With r2SCAN, intrinsic part, bands filled at 300 K, we obtain for MgPdCu2AuBi (Cm) a σSH (r2SCAN) of 483 ħ/e S/cm and a collinear spin Hall conductivity from r2SCAN with spins parallel to the spin current of 238 ħ/e S/cm.

Calculations on BiIr2Te3 (P-3m1, no. 164) with r2SCAN, intrinsic part, bands filled at 300 K yield a σSH (r2SCAN) of 448 ħ/e S/cm and a collinear spin Hall conductivity from r2SCAN with spins parallel to the spin current of 85 ħ/e S/cm.